First-principles data

In5Se8 [I-4m2], neutral In-on-Se antisite (3-fold site), 26-atom cell, Se-rich by r2SCAN+SOC (remark: doubtful: it includes the strain energy of another functional's geometry) -> formation energy 0.95 eV